Simulation summary

In0.3125Al0.5Ga0.1875As/InxAl1−xAs (x = 0.5) heterostructure (substrate: InP(001)) by HSE06 with spin–orbit coupling → conduction-band edge of In0.5Al0.5As above that of In0.3125Al0.5Ga0.1875As -0.0389 eV, valence-band edge of In0.3125Al0.5Ga0.1875As above that of In0.5Al0.5As 0.0700 eV, theoretical bandgap of In0.3125Al0.5Ga0.1875As 1.40 eV, theoretical bandgap of In0.5Al0.5As 1.43 eV
BaCu2S2(100) covered by ThN(100) by r2SCAN+rVV10 (remark: this method failed a lab check: work of separation) → W_sep 2.21 J/m²
cubic C(110) covered by Ta5Si3(110) by r2SCAN+rVV10 → minimum distance across the interface d_min 1.87 angstrom
SrZrN2(10-14)/Rb2PbCl6(110) by r2SCAN+rVV10 with HSE06 band edges → valence-band edge of SrZrN2 above that of Rb2PbCl6 1.82 eV, conduction-band edge of SrZrN2 above that of Rb2PbCl6 0.692 eV